First-principles data

Task: estimate the r2SCAN result for Bi<sub>6</sub>AuO<sub>12</sub> [#148].
Answer: atomic volume 15 Å³ per atom

Task: estimate the r²SCAN+rVV10 result for PuBrCl3 [Cmcm].
Answer: atomic volume 30 Å³ per atom

Q: What does r²SCAN+rVV10 give for LuPoBr [#59]?
A: The atomic volume is 34 Å³ per atom.

Task: estimate the r²SCAN+rVV10 result for C<sub>12</sub>H<sub>10</sub>Cl<sub>2</sub>HgN<sub>2</sub> [#2].
Answer: atomic volume 11 Å³ per atom

Task: estimate the r²SCAN+U result for Cu2ZnB2O6 [P21/c].
Answer: atomic volume 10 Å³ per atom

Task: estimate the r²SCAN+U result for CuPtWO<sub>6</sub> [#7].
Answer: atomic volume 11 Å³ per atom

Task: estimate the r2SCAN result for BiKFr2F6 [No. 225].
Answer: atomic volume 22 Å³ per atom

Q: What does r²SCAN+rVV10 give for RbPbVS<sub>4</sub> [#11]?
A: The atomic volume is 27 Å³ per atom.